Calculations on In2NbBr6 (space group C2/m) with r2SCAN yield a mean distance from the In site to its 5 nearest neighbours of 3.329 Å.
Calculations on monoclinic Ti₂ZrPb₃O₉ (space group Pm, No. 6) (+2.4% uniaxial strain along [001]) with r2SCAN yield a calculated smallest direct gap of 2.710 eV.